A neutral Mg interstitial in Mg4Pd2Sn5 (space group P2/m) (33-atom cell) was studied in r²SCAN, where its density of states N(E) averaged over approximately EF ± 0.4 eV equals 0.363 states/eV per atom.
TiVRu4Ni2 (space group Cmmm) was studied in GGA-PBEsol, where its mean atomic volume equals 12.7 A^3/atom.
A sheet of ZrSnS4 (zirconium tin sulfide) (space group P21/m) (2-layer stack) was studied in HISS, where its calculated VBM–CBM gap equals 2.46 eV.
Within GGA-PBEsol, MgPt4Pd4 intermetallic (space group I4/mmm) is found to have a density of states N(E) averaged over approximately EF ± 0.2 eV of 1.077 states/eV per atom.